Calculated properties

At the AM05 level, a (100) slab of VO2 (vanadium oxide) (≈9 Å thick, O → Se substitution at the outermost O sites) shows a net spin moment of 0.3 μB per atom.
According to WC, cubic LiGd3Ag4 intermetallic (Im-3m, #229) has a net spin moment of 2.8 μB per atom.